Calculated properties

[r2SCAN on r2SCAN+rVV10 geometries] a free-standing (001) film of 6 cation layers cut from polar orthorhombic (Pca21) HfO2, polar axis c, 1×2 cell, with 2 × (OH⁻ added on the positive face and H⁺ added on the negative face), doped with 1 Al for Hf and 1 F for O per 52 Å² cell, dopants in the outermost cation layer at the polarization's negative face (remark: not checked against measurements): solution energy (taking up corundum and HF and giving off monoclinic HfO2 and H2O) = -1.628 eV per Al
[r2SCAN+rVV10] isolated slab with 6 metal-atom layers built from bulk P21/c ZrO2 in the (-111) orientation, bare, doped with 1 Al for Zr and 1 interstitial H per 44 Å² cell, dopants in the middle layers (remark: not checked against measurements): dopant solution energy (sources: corundum and H2O, sink: monoclinic ZrO2) = 1.102 eV per Al, doping-induced change in vacuum-level offset (absolute value) = 0.22 eV